Within r2SCAN+rVV10, a free-standing (111) slab of polar orthorhombic (Pca21) HfO$_{2}$ with 5 cation layers (c as the polar axis, uptake of 3 HCl per surface in a 45 Å² cell) (remark: not checked against measurements; sensitive to the arrangement of H) is found to have a vacuum level at the polarization's positive face minus that at its negative face of -2.31 eV and a change in ionisation energy from the bare film (from the bulk band edge, mean of both faces) of 0.65 eV. Within LDA on r2SCAN+rVV10 geometries, a free-standing (101) slab of polar orthorhombic (Pca21) Hf$_{0.5}$Zr$_{0.5}$O$_{2}$ with 8 cation layers (polar c axis, alternating Hf and Zr planes, under -3% biaxial strain, clean surfaces) (remark: not checked against measurements; it may have no barrier to the lower form; only metastable) is found to have a vacuum level at the polarization's positive face minus that at its negative face of -2.28 eV. Within r2SCAN+rVV10, a free-standing (0001) film of 6 cation layers cut from wurtzite (P63mc) ZnO (2×2 cell, with 4 × (F⁻ added on the positive face and H⁺ added on the negative face) per 36 Å² cell) (remark: not checked against measurements; the relaxation didn't fully converge; unsure, as the film's gap is nearly or fully closed in r2SCAN+rVV10; without spin, though a triplet is lower in r2SCAN+rVV10; some molecules are loosely bound and turn easily; sensitive to the arrangement of H) is found to have a vacuum level at the polarization's positive face minus that at its negative face of 4.64 eV. a free-standing (011) slab of polar orthorhombic (Pca21) ZrO$_{2}$ with 4 cation layers (polar axis: c, cell area: 38 Å², adsorbed H$_{2}$O: 3 per face, H⁺ moved from positive to negative face: 1) was studied in LDA on r2SCAN+rVV10 geometries (remark: not checked against measurements; some molecules are loosely bound and turn easily; sensitive to the arrangement of H), where its vacuum level at the polarization's positive face minus that at its negative face equals -0.79 eV.